{"compound": "(11-20) wurtzite MgS surface", "system": "18.1 Å film", "method": "TASK", "EA [eV]": 1.01}